Calculated properties

Crystal; Space group; Theory; Result
Tl₃LiSb₂Se₆; C2/m; r²SCAN+rVV10; "interband imaginary permittivity ε″ at 0.5 eV 36; interband imaginary permittivity ε″ at 0.75 eV 13; interband imaginary permittivity ε″ at 1 eV 5.3; interband imaginary permittivity ε″ at 1.25 eV 4.9; interband imaginary permittivity ε″ at 1.5 eV 8.9; interband imaginary permittivity ε″ at 2 eV 15"
Ga₄Zn₃Ag; C2/m; r²SCAN; "interband imaginary permittivity ε″ at 3 eV 8.3; interband imaginary permittivity ε″ at 5 eV 2.0"